Computed values

(10-11)-oriented NiGaV3Se8 surface (R3m), terminated by Ga over 4 Se by DFT (r2SCAN) => work function Φ 5.4 eV